First-principles data

According to r²SCAN, Ti4ZnAlN2 [P-6m2] has a Ti–N nearest-neighbor distance of 2.06 angstrom, a Ti–Zn nearest-neighbor distance of 2.80 angstrom and a Ti–Al nearest-neighbor distance of 2.82 angstrom. According to r²SCAN, Ho-124 (Cu₄HoBa₂O₈) has a net magnetisation without the 4f contribution of 0.00 μB per formula unit. At the r²SCAN level, AgSn(SO4)2 [R-3] shows an Ag 4d PDOS per atom integrated over occupied states of 10, a band center ε_4d − E_VBM of occupied Ag states of -2.41 eV, a Sn 5s PDOS per atom integrated over occupied states of 1.3, a band center ε_5s − E_VBM of occupied Sn states of -5.45 eV, a Sn 5p PDOS per atom integrated over occupied states of 0.9 and a band center ε_5p − E_VBM of occupied Sn states of -7.79 eV. At the r2SCAN+rVV10 level, Cs₃SI [Pnma] shows a mean Cs Bader volume of 41.6 Å^3, a mean S Bader volume of 44.3 Å^3 and a mean I Bader volume of 60.9 Å^3. According to r2SCAN+rVV10 shifted to the HSE06 gap, AlRb₃As₂ [Ibam] has a refractive index extrapolated to infinite wavelength of 2.51, an electronic part of the relative permittivity (εel) of 6.29, an index of refraction n for 589 nm light of 2.91, a static electronic birefringence of 0.114, a birefringence at 589 nm of 0.174 and a direct absorption edge (α = 1 μm⁻¹) of 1.53 eV. According to r²SCAN, Na2Sc3Cl8 [Cm] has a computed band gap of 0.7 eV. According to r²SCAN, Ga₂CaSiO₆ [C2/c] has a hole effective mass at 5° from the a* axis of 1.8 mₑ, a hole effective mass along [010] of 3.0 mₑ and a hole effective mass at 5 degrees from the crystallographic c direction of 6.0 mₑ. According to r²SCAN, InCu₂Mg₈ [C2/m] has a mean Mg Bader volume of 9.9 Å^3, a mean Cu Bader volume of 48.1 Å^3 and a mean In Bader volume of 53.2 Å^3. According to r2SCAN shifted to the HSE06 gap, LuAg₂NaF₈ [I422] has a direct absorption edge (α = 1 μm⁻¹) of 3.20 eV, a computed blueshift of the absorption onset from the bandgap of 0.01 eV, a direct absorption edge (α = 10 μm⁻¹) of 3.20 eV, a direct absorption coefficient at 589 nm of 0.00 per μm and an ideal solar conversion efficiency of a 0.5 micron thick PV cell without phonon-assisted absorption of 1.4 %. At the r²SCAN level, BaMg3Pt2 [C2/m] shows a computed band gap with SOC of 0.00 eV. At the r²SCAN level, MnYbGe [Pnma] shows a DOS at the Fermi level of 0.61 per eV per atom. According to r2SCAN+U shifted to the HSE06 gap, ZnV₃P₄O₁₄ [P2₁/c] has a computed blueshift of the absorption onset from the bandgap of 0.63 eV, a direct absorption edge (α = 10 μm⁻¹) of 5.13 eV, a direct absorption coefficient at 589 nm of 0.00 per μm and an ideal solar conversion efficiency of a 0.5 micron thick PV cell without phonon-assisted absorption of 3.0 %. According to r2SCAN+rVV10, Y₂CaSe₄ [P2/m] has a formation energy of -2.2 eV atom⁻¹. At the r2SCAN+rVV10 level, CeTeSe [Immm] shows a Ce–Se nearest-neighbor distance of 2.90 angstrom and a Te–Te nearest-neighbor distance of 2.94 angstrom. According to r²SCAN, Ga₂Zn₂Au₂Sc [R3̄m] has a zz component of the Sc electric-field-gradient tensor in its principal axis system of -0.36 ×10²¹ V/m², a η of the EFG at Sc of 0.00, a magnitude of the Sc quadrupole coupling constant of 1.94 MHz, a maximum scandium nuclear quadrupole resonance (NQR) frequency of 0.415 MHz, a zz component of the Zn electric-field-gradient tensor in its principal axis system of -3.15 ×10²¹ V/m² and a η of the EFG at Zn of 0.00. At the r²SCAN level, Sn₃Pd₄La₂Ge [P4̄m2] shows an optical dielectric constant (real part, 633 nm) of -5.0 and an imaginary part of the relative permittivity at 633 nm of 14. According to r2SCAN+U, rubidium manganate(VI) [Pnma] has a hole effective mass along [010] of 3.0 mₑ, a hole effective mass along [100] of 12 mₑ and a hole effective mass along c of 13 mₑ. According to r²SCAN, Ba2CuGa5 [Cmcm] has a formation energy of -0.4 eV atom⁻¹. At the r²SCAN level, PtCu4Au5 [P4/mmm] shows a mean Pt Bader volume of 16.8 Å^3, a mean Cu Bader volume of 10.9 Å^3 and a mean Au Bader volume of 17.7 Å^3. At the r²SCAN level, Ni3Cu2 [R-3m] shows a hyperbolic spectral bandwidth Δ(ħω) of 0.00 eV and an average interband dielectric loss factor ε″ over the 800–2500 nm band of 50. At the r²SCAN level, RuNiCoW [Pmmm] shows a reflectivity at 450 nm of 64 %, a reflectivity at 550 nm of 64 %, a reflectivity at 633 nm of 66 % and a reflectivity at 650 nm of 66 %. According to HSE06, Zn₂Au₂Ba₃Sb₄ [P3̄m1] has a computed band gap of 0.0 eV. At the r²SCAN level, CrMo [Imma] shows a mean Mo Bader volume of 16.3 Å^3 and a mean Cr Bader volume of 11.9 Å^3. According to r²SCAN, La2Pd2SiAs [P-6m2] has an optical dielectric constant (real part, 633 nm) of -0.55 and an imaginary part of the relative permittivity at 633 nm of 12. At the r2SCAN+U level, cobaltous fluoride [P4₂/mnm] shows a site-averaged Co spin moment (incl. induced contributions) of 3 Bohr magnetons. According to r²SCAN, Pt₆NiMn [P4/mmm] has a volume of 15 Å^3/atom. At the r²SCAN level, EuSi₇N₁₀ [Pc] shows an E above hull of 27 meV per atom, a cohesive energy of the solid of 5.89 eV atom⁻¹ and a theoretical density of 3.82 g/cm3. According to r²SCAN, DyCo4B [P6/mmm] has a plasma frequency of 3.27 eV, a Fermi-surface rms average of vF of 3.03 ×10⁵ m/s, a resistivity–mean free path product (ρλ) of 16.5 ×10⁻¹⁶ Ω m², an ωp,min of 2.84 eV, an ωp,max of 4.00 eV and a product of bulk resistivity and mean free path (ρ0λ) along the optimal axis of 14.6 ×10⁻¹⁶ Ω m². At the r²SCAN level, WV₄Ti [F4̄3m] shows a bulk modulus B0 of 203 GPa. According to r²SCAN, Pd₈GeSb₂ [Immm] has a computed band gap of 0.0 eV. According to r²SCAN, Eu(BF4)Cl [Pmn21] has an electron effective mass along [001] of 1.2 mₑ, an effective mass of electrons along the crystallographic a axis of 1.4 mₑ and an electron effective mass along the b axis of 2.4 mₑ. According to r²SCAN, Th₂Cu₃K₃S₇ [Cmcm] has an energy separation between the two highest valence bands of 0.00 eV.